diffusion of the pair of substitutional S and a vacancy on Si sites along the Σ5 (310)[001] symmetric tilt grain boundary in fluorite CoSi2
functional: RPBE
remark: not checked against measurements; a lower path may exist
activation energy for migration along [001]: 2.24 eV
activation energy for migration along [1-30]: 2.81 eV
migration barrier along the easiest direction, referenced to bulk: 0.51 eV
migration barrier in the easiest direction minus the bulk's, plus the segregation energy: -1.61 eV

ZrSi2 in Cmcm, Ti_i diffusion, with b the longest axis and c the shortest
functional: RPBE on r²SCAN geometries
remark: not checked against measurements
E_m along [100]: 1.80 eV
migration energy in the (010) plane: 1.88 eV
upper bound on the 3D migration barrier: 4.15 eV
dissolution energy of Ti at the rate-limiting saddle point (reference: bulk titanium): 3.44 eV

IrAl in Pm-3m, Al vacancy hopping, diffusion of a constituent element
functional: RPBE on r²SCAN geometries
remark: not checked against measurements; an upper bound; activation energies built on it missed their lab check
E_m (3D): 2.18 eV

diffusion of the interstitial B along the (211) twin boundary in θ-CuAl2
functional: r²SCAN
remark: not checked against measurements
activation energy for migration along [01-1]: 1.34 eV
E_m (in-plane, ⊥ [01-1]): 1.34 eV
migration barrier along the easiest direction, referenced to bulk: 1.06 eV
migration barrier in the easiest direction minus the bulk's, plus the segregation energy: 0.44 eV

diffusion of the pair of substitutional P and a vacancy on Si sites along the (131) twin boundary in C54 TiSi2, with a the shortest axis and c the longest
functional: PBEsol
remark: not checked against measurements
activation energy for migration along [10-1]: 1.73 eV
E_m (in-plane, ⊥ [10-1]): 1.73 eV
migration barrier along the easiest direction, referenced to bulk: 1.06 eV
migration barrier in the easiest direction minus the bulk's, plus the segregation energy: -0.24 eV

MoN in Pnma, Rh_i diffusion, axes b < c < a
functional: PBEsol on r²SCAN geometries
remark: not checked against measurements; the perfect host can distort, which makes this less sure
E_m along [010]: 2.16 eV
E_m (3D): 2.52 eV
dissolution energy of Rh at the rate-limiting saddle point (reference: bulk rhodium): 9.35 eV

NbN in P-6m2, Li diffusing by the vacancy mechanism, on the Nb sublattice, in a pair with one Nb vacancy
functional: optB86b-vdW on r²SCAN geometries
remark: not checked against measurements; activation energies built on it missed their lab check
migration energy in the (001) plane: 2.16 eV
upper bound on the 3D migration barrier: 3.83 eV
E_saddle,max (solute hops) − E_min (solute–vacancy pair): 0.43 eV

WSi2 in I4/mmm, Rh migration by the interstitial mechanism
functional: PBEsol on r²SCAN geometries
remark: not checked against measurements
migration energy in the (001) plane: 3.49 eV
upper bound on the 3D migration barrier: 3.78 eV

PtAl2 in Fm-3m, Cd diffusing by the vacancy mechanism, on the Al sublattice, in a pair with one Al vacancy
functional: r²SCAN
remark: not checked against measurements; activation energies built on it missed their lab check
E_m (3D): 1.00 eV
E_saddle,max (solute hops) − E_min (solute–vacancy pair): 0.56 eV

RhAl in Pm-3m, Na diffusing by the vacancy mechanism, on the Al sublattice, in a pair with one Al vacancy
functional: optB86b-vdW on r²SCAN geometries
remark: not checked against measurements; an upper bound; activation energies built on it missed their lab check
E_m (3D): 1.94 eV
E_saddle,max (solute hops) − E_min (solute–vacancy pair): 1.60 eV

Au in Fm-3m, Ni diffusing by the vacancy mechanism, on the Au sublattice, in a pair with one Au vacancy
functional: RPBE on r²SCAN geometries
remark: not checked against measurements
E_m (3D): 0.76 eV
E_saddle,max (solute hops) − E_min (solute–vacancy pair): 0.76 eV
binding energy of the solute–vacancy pair (positive values mean binding): 0.03 eV

TiN in Fm-3m, Ir diffusing by the vacancy mechanism, on the N sublattice, in a pair with one N vacancy
functional: PBEsol on r²SCAN geometries
remark: not checked against measurements; activation energies built on it missed their lab check
E_m (3D): 3.12 eV
E_saddle,max (solute hops) − E_min (solute–vacancy pair): 1.19 eV

Ni3Si in Pm-3m, Sn_i diffusion
functional: RPBE on r²SCAN geometries
remark: not checked against measurements; a lower, disordered structure isn't counted
E_m (3D): 1.58 eV
dissolution energy of Sn at the rate-limiting saddle point (reference: bulk tin): 6.17 eV

diffusion of the pair of substitutional Mo and a vacancy on Al sites in bulk L12 Al3Sc
functional: PBEsol
remark: not checked against measurements
barrier to migration: 1.96 eV

Ti3SiC2 in P63/mmc, Sn_i diffusion
functional: optB86b-vdW on r²SCAN geometries
remark: not checked against measurements
migration energy in the (001) plane: 1.38 eV
dissolution energy of Sn at the rate-limiting saddle point (reference: bulk tin): 3.08 eV

Σ3 (112)[1-10] symmetric tilt grain-boundary diffusion of the substitutional Pd–vacancy pair, vacancy on Ni sites, in CsCl-type NiAl
functional: r²SCAN
remark: not checked against measurements; a path might leave an antisite behind; a lower path may exist
activation energy for migration along [11-1]: 2.73 eV
migration barrier along the easiest direction, referenced to bulk: -0.19 eV
migration barrier in the easiest direction minus the bulk's, plus the segregation energy: -0.47 eV